Computed values

TASK predicts that an O vacancy with added Cl near the interface of amorphous HfO2 on amorphous In2O3 (2.4 Å into the amorphous In2O3 from interface 1) (remark: one site in one model; a metastable level in HSE06; the glass itself may hold the carrier; includes a wider rearrangement of the stack; the same calculation in HSE06 missed its lab check) has an ε(+3/+2) − E_VBM, a-In2O3 of 0.56 eV.